crystal  symmetry  case  theory  remark  substitution energy [eV]
ordered Sn1.5Si5.5C  P3m1  Sn-site Ge (site 1 of 3), 1 of 9 replaced  r2SCAN  -  -0.90
bridgmanite (MgO3Si)  Pnma  Mg-site In, 1 of 8 replaced  LDA  doubtful: it includes the strain energy of another functional's geometry  6.53
MgSn2Y  P4/mmm  Mg-site Li, 1 of 8 replaced  PBEsol  -  -0.24
ordered GaTe0.5S0.5  -  Ga-site Ge (next to 1 Ga, 1 S and 2 Te) in a sheet, 1 of 16 replaced  r2SCAN+SOC  doubtful: it includes the strain energy of another functional's geometry  1.65